DFT results

| Compound | Space group | System | Functional | Result |
|---|---|---|---|---|
| Pd2CuSn | Pmmm | Au substituting for Pd (site 3 of 5), 12.5% Au | r2SCAN | lattice constant a 4.030 Å; lattice constant b 7.626 Å; lattice constant c 8.140 Å; mean distance from the doped site to its 12 nearest neighbours 2.858 Å; change in volume per atom 1.516 % |
| (100)-oriented Rb2CdF2Cl2 surface | I4/mmm, tetragonal | 6.9 Å slab | PBEsol | ionization potential 5.88 eV |